First-principles data

In the lab, AlSCl (orthorhombic) shows a density of 1.87 g/cm³. At the HSE06+D3 level, AlSCl [P3m1] shows a lattice constant a of 3.624 Å, a lattice constant c of 6.325 Å, a density of 2.181 g/cm³, a mean distance to the nearest neighbour of 2.150 Å and a mean spacing of the layers of 6.325 Å.
According to r²SCAN+rVV10, As substituting for Fe (site 2 of 2) in 6H-BaFeO3 [P63/mmc] (1 in 6) has a substitution energy of -0.26 eV.
At the r2SCAN meta-GGA level, the (100) surface of Pb3SeTe2 [P4/nmm] (11.3 Å film) (remark: doubtful) shows a surface energy of 0.31 J/m².
When undoped AgAlO2 (β, cristobalite type) is measured, the band gap is 2.95 eV. At the OFR2 level, V substituting for Al in AgAlO2 [P63/mmc] (1 in 8) shows a computed widest gap near the Fermi level of 1.162 eV and a computed gap between filled and empty levels of 0.000 eV.
According to r2SCAN meta-GGA, the Ga_Zn defect in InZnCa [P31m] (1 in 9) has a density of states within about 0.4 eV of the Fermi level of 0.502 states/eV per atom.
According to DFT-LDA, the (010) surface of PtRuO4 [P2_1/c] (9.0 Å film) has a work function of 6.52 eV.
At the HSE06 hybrid DFT level, the Ag_Au defect (3-fold site) in Au4Y3Si4 [Immm] (25% Ag) shows a density of states within about 0.4 eV of the Fermi level of 0.301 states/eV per atom.
At the PET-OMat-S+D3(BJ) (machine-learned potential) level, the neutral Cd_Te defect in wurtzite CdTe [P6_3mc] (36-atom cell, Te-rich) shows a formation energy of 3.65 eV.
According to HSE06 hybrid DFT, the (11-20) surface of hexagonal Gd2O2S [P-3m1] (3.8 Å film) has a net magnetic moment of 2.80 μB per atom.
At the vdW-DF2 level, the neutral V_La defect (17-fold site) in Zn4PtRhLa2 [Amm2] (32-atom cell, from the pure elements) (remark: doubtful: it includes the strain energy of another functional's geometry) shows a formation energy of 1.77 eV.
At the r2SCAN meta-GGA level, the (010) surface of SnAg2Sc2S6 [C2/m] (11.2 Å film) shows a surface energy of 0.80 J/m².
According to DFT (PBEsol), CuMg4O5 [I4/mmm] has a density of states within about 0.2 eV of the Fermi level of 0.163 states/eV per atom, a spin polarisation near the Fermi level of -38.26 % and a largest spin moment on one atom of 0.476 μB.
At the EAM (force field) level, the (010) surface of Ni3PtCo2 [Amm2] (3.9 Å film) (remark: doubtful: the cell's symmetry or starting geometry may have kept it from a lower structure) shows a surface energy of 2.44 J/m².
According to DFT (PBEsol), a (101) film of Ta5W4Zn (about 13 Å thick ({510} on the underlying cubic axes), with Hf for the outermost Ta) has a work function of 3.89 eV.
At the rMS-RPBEl level, the neutral V_Sb defect (5-fold site) in CaSb3 [C2/m] (32-atom cell, Sb-rich) (remark: doubtful: it includes the strain energy of another functional's geometry) shows a formation energy of 0.74 eV.
At the r2SCAN meta-GGA level, the (110) surface of Zr5Mo [P4/mmm] (9.3 Å film) shows a mean distance to the nearest neighbour of 2.869 Å, a distance between the film's outermost nuclei of 7.070 Å and a shortest distance between two atoms of 2.738 Å.
At the HISS level, the (11-20) surface of ScRbTe2 [R-3m] (4.3 Å film) shows an electron affinity of 2.48 eV.
According to MS-PBEl, Ga substituting for Si (next to 6 Pd and 3 Zr) in ZrPdSi [P31m] (1 in 9) (remark: doubtful: it includes the strain energy of another functional's geometry) has a substitution energy of 0.33 eV.
At the r2SCAN meta-GGA level, the (0001) surface of Al3Ag2 [R-3m] (10.8 Å film) shows a surface energy of 1.11 J/m².
According to HSE06 hybrid DFT, the (110) surface of Rh4Sc [I4/m] (8.6 Å film) has a density of states within about 0.2 eV of the Fermi level of 0.759 states/eV per atom.
According to DFT (PBEsol), the (0001) surface of TaRh3 [P63/mmc] (4.4 Å film) has a density of states within about 0.2 eV of the Fermi level of 1.083 states/eV per atom.
At the r2SCAN meta-GGA level, the neutral V_Se defect in shandite Sn2Co3Se2 [R-3m] (28-atom cell) shows a density of states within about 0.4 eV of the Fermi level of 0.391 states/eV per atom, a spin polarisation near the Fermi level of -27.21 %, a net spin moment of the cell of 16.08 μB and a largest spin moment on one atom of 1.762 μB.
According to WC, the Au_Fe defect in WFeBa2O6 double perovskite [Fm-3m] (1 in 4) (remark: doubtful) has a spin polarisation near the Fermi level of -81.38 %.
At the HSE06+D3 level, Pb3BaO4 [Pm] shows a density of 8.748 g/cm³, a mean distance to the nearest neighbour of 2.253 Å, a lattice constant a of 5.603 Å, a lattice constant b of 4.854 Å, a lattice constant c of 5.765 Å and a β of the conventional cell of 94.83 °.